First-principles data

Task: estimate the LDA result for Mo3Ru intermetallic in Immm.
Answer: theoretical band gap 0.00 eV
Experimentally, Mo3Ru (A15, Pm-3n) has a band gap of 0 eV (a metal, no gap).